First-principles data

Q: What does PBEsol on rescaled r2SCAN geometries give for cleavage along the (211) plane of Cu (#225) (cut across the 0.73 Å interlayer gap) (remark: not checked against measurements)?
A: The work of cleavage into two relaxed (1×1) surfaces is 3.76 J/m², the unrelaxed work of separation (both surfaces combined) is 3.85 J/m² and the critical stress σ_c for rigid cleavage, estimated at the r²SCAN peak-stress opening is 23.8 GPa.

Task: estimate the r2SCAN+rVV10 on rescaled PBEsol geometries result for (0001) cleavage through a layer of substitutional Sn on Co sites in Co (#194) (4.78 Sn atoms/nm² (1 per 4 primitive surface cells), charge-neutral supercell, cleaved between atomic layers 1.98 Å apart) (remark: not checked against measurements).
Answer: relaxed cleavage energy (sum over both faces) 3.28 J/m²

Task: estimate the r2SCAN+rVV10 on r2SCAN geometries result for (111) cleavage through a layer of substitutional Cr on Al sites in Al (#225) (3.63 Cr atoms/nm² (1 per 4 primitive surface cells), charge-neutral supercell, cleaved between atomic layers 2.30 Å apart) (remark: not checked against measurements).
Answer: relaxed cleavage energy (sum over both faces) 2.31 J/m²